Calculated properties

AgTi3 (P4/nmm), cadmium incorporated on the silver sublattice, site fraction 1/8 by PET-OMat-S (machine-learned potential) => energy of substitution -0.08 eV
(100)-oriented NiCoTa surface (I4mm), 6.2 Å slab by r2SCAN (remark: doubtful) => WF 4.11 eV
CsAuSe2S (C2/c), neutral S vacancy, 30-atom cell by HSE06 => average outward movement of the atoms coordinating the defect site -0.505 Å, largest displacement of a host atom 0.612 Å
BaZn2InSn (P4/nmm), (100) surface, 9.3 Å film by r2SCAN => WF 3.53 eV